compound & symmetry & case & method & result \\
\hline
BaFe2O4·H2O & Cm & - & r2SCAN+rVV10 & calculated density 4.55 g/cm3; atomization energy per atom 4.93 eV/atom \\
Cs2PbS2 & Ibam & no spin & GGA-PBE & calculated density 4.36 g/cm3; atomization energy per atom 2.96 eV/atom \\
TlInF4 & Cmcm & - & HSE06 & average volume per atom 19.0 A^3/atom \\
Cs2AuCl4 & Cmmm & - & HSEsol & E_f -1.40 eV/atom \\
Ca4Pd3Pt3Be2 & R-3m & - & r²SCAN & average volume per atom 17.4 A^3/atom \\
YPtSi & P6_3/mmc & - & GGA-PBE & average volume per atom 20.1 A^3/atom \\
trifluorosilane & Cmm2 & - & optB86b-vdW & average volume per atom 15.4 A^3/atom \\
Mn2FeSe3 & P63/mcm & - & r2SCAN+rVV10 & site magnetic moment (max.) 4.30 Bohr magnetons; magnetization 0.00 T; E(lowest non-FM order) − E(FM) -153 meV per magnetic atom \\
MgAuGa & P-62m & - & r²SCAN & shear modulus G 34 GPa; Young modulus 90 GPa \\
RbNaO & P4/nmm & - & r²SCAN & calculated density 3.88 g/cm3; signed distance to the hull of all other phases (positive above) -6 meV per atom; atomization energy per atom 2.77 eV/atom \\
MnFe2As3 & P6_3/mmc & - & r²SCAN & calculated density 6.91 g/cm3; atomization energy per atom 3.69 eV/atom; D(EF) 0.435 per eV per atom \\
NbZn3Ga3 & R-3m & - & r²SCAN & calculated density 7.07 g/cm3; signed distance to the hull of all other phases (positive above) -2 meV per atom; atomization energy per atom 2.97 eV/atom; D(EF) 0.20 per eV per atom \\
AgPa(BO3)2 & R-3 & - & r²SCAN & average volume per atom 12.6 A^3/atom \\
cesium silver antimony chloride & P4mm & - & r2SCAN+rVV10 & E_f -1.56 eV/atom \\
manganese tribromide & Fddd & - & r2SCAN+rVV10 & average volume per atom 27.4 A^3/atom \\
ThFe8Ga4 & I4/mmm & - & r²SCAN & calculated density 8.57 g/cm3; signed distance to the hull of all other phases (positive above) 52 meV per atom; atomization energy per atom 4.40 eV/atom; D(EF) 0.37 per eV per atom \\